Simulation summary

Crystal, Symmetry, Case, Method, Calculated minimum direct band gap [eV]
GaAl2P3, I-4m2, on the lattice of GaAl2As3, WC, 1.515